Compound  Symmetry  Functional  Remark  Result
Sc$_3$ZrTc$_8$(10$\bar{1}$2) surface  P3m1  r2SCAN  -  surface energy per unit area 2.50 J/m2
Cs$_4$FeRuO$_6$  P2/c  r2SCAN+U  the magnetic order is undecided  magnetic moment per atom 0.00 μB per atom